DFT results

We ran GGA-PBEsol on RbKNaP in F-43m (remark: doubtful) and found that its static dielectric constant is 19.4. When Ba2Bi2O2Te3 in C2/m is calculated with GGA-PBEsol (remark: doubtful), the static dielectric constant is 36.1. When BaV2PdO8 in P-3 (+2% biaxial strain in (11-20), no Poisson relaxation) is calculated with GGA-PBEsol, the static dielectric constant is 14.9. When Lu2O2S in P-3m1 is calculated with r²SCAN, the static dielectric constant is 13.4. We ran GGA-PBEsol on SrHfO3 in Cmcm and found that its static dielectric constant is 41.6. As measured, SrHfO3 (Pnma) has a static permittivity of 31 (ceramic, at 1 MHz). When Li2CaPbBr6 in R3 is calculated with GGA-PBEsol, the static dielectric constant is 11.2. We ran r²SCAN on SrZn2F6 in P-31m (+1% axial strain in the [1-100] direction) and found that its static dielectric constant is 7.5. When HfGeO4 in Cmmm is calculated with LDA, the static dielectric constant is 19.3.